| formula | symmetry | case | lab value | method | result |
|---|---|---|---|---|---|
| MgBi2O4 | C2/m | at 3 GPa | - | HSE | calculated smallest direct gap 3.305 eV; hole mass (harmonic mean over directions) 0.869 m_e |
| C6H4BrNO3 | P21/c | at 1 GPa | - | PBE0 | calculated smallest direct gap 3.012 eV |
| Hg4Mg3Se7 | R3m, #160 | R3m configuration, 14% heteroatomic pairs | - | B3LYP+SOC | calculated smallest direct gap 0.621 eV |
| foordite tin niobate | - | (001) biaxial strain, ε = +1.5% | - | PBE0 | calculated smallest direct gap 3.412 eV |
| ordered InTe0.5Se0.25S0.25 | R3m, #160 | (0001) biaxial strain, ε = +1.5% | - | HSE06+D3 | calculated smallest direct gap 0.755 eV; energy relative to the unstrained cell 3.379 meV/atom; mean in-plane stress, positive in tension 1.033 GPa |
| Cl8OPSb | Pnma, #62 | at 0.5 gigapascals | - | HSE06+D3(BJ) | calculated smallest direct gap 3.380 eV |
| PtSe6SnZr | P312, #149 | - | - | rev-vdW-DF2 | calculated smallest direct gap 0.650 eV |
| Fe3AlInSi3 | P-1 | +2% biaxial strain in the (001) plane, other dimensions held | - | HSE | calculated smallest direct gap 1.109 eV; mean in-plane stress, positive in tension 7.854 GPa |
| cadmium metaborate (CdB2O4) | I4/m, #87 | uniaxial ε_[001] = -3.6%, ε_⊥ = 0 | - | GW (G0W0@r2SCAN) | calculated smallest direct gap 5.810 eV |
| bismuthinite (bismuth sulfide) | - | at 2 gigapascals | Bi2S3 (Pnma): smallest direct gap = 1.7 eV (electrodeposited film) | r2SCAN+D3(BJ) | calculated smallest direct gap 1.552 eV |
| ordered Na0.5Li0.5ScS2 | P3m1, #156 | (0001) biaxial strain, ε = -4.5% | - | sX-LDA | calculated smallest direct gap 2.789 eV |
| Cd4Zn4Se7Te | Pmm2 | +3% shear strain between [001] and [100] | - | evGW@r2SCAN | calculated smallest direct gap 1.635 eV |